Calculated properties

| Compound | Space group | System | Functional | Remark | Magnetic moment [μB per atom] | measured |
|---|---|---|---|---|---|---|
| InMnSn | P4/nmm | - | PBEsol+SOC | - | 1.1 | - |
| cubic double perovskite Sr₂MnWO₆ | - | - | WC | - | 0.5 | - |
| GeRu₂O₆ | P-31m, #162 | - | PBEsol+SOC | - | 0.2 | - |
| ScFeO₃ | R-3c, #167 | - | HSE06 hybrid DFT | - | 1.0 | - |
| Co₂Fe | C2/c, #15 | - | HSE06 hybrid DFT | - | 2.3 | - |
| L12 MnNi₃ | - | ε_[001] = -1%, uniaxial | r2SCAN+rVV10 | - | 1.4 | unstrained MnNi3 (Cu3Au type (L1_2), Pm-3m): saturation moment per atom = 1.02 μB |
| TaV₂MoO₆ | R3, #146 | at 7.5 GPa | PBEsol+SOC | doubtful | 0.3 | - |
| Lu₂Mn₃NiSi₄ | C222, #21 | - | DFT-LDA | - | 0.4 | - |
| stannite Cu₂MnSnSe₄ | I-42m, #121 | - | HSE06 hybrid DFT | - | 0.6 | - |
| FeSn | Cmmm | - | GGA-PBEsol | - | 0.8 | - |
| MnFe₂Ge₃ | Cmmm, #65 | - | HSE03 | - | 1.4 | - |
| VRu₂Si | Fm-3m, #225 | - | r2SCAN-L | not the ground state | 0.2 | - |
| θ-MnN | I4/mmm | +3% uniaxial strain along [110] | r2SCAN meta-GGA | - | 0.0 | - |
| Mn₂Ge₃S₂Se₃ | R3m, #160 | at 0.5 GPa | mTASK | - | 1.0 | - |
| V₃Hg | Pm-3n, #223 | - | rMS-RPBEl | - | 0.6 | - |
| PrInSe₂ | Amm2, #38 | - | PBEsol+SOC | - | 0.5 | - |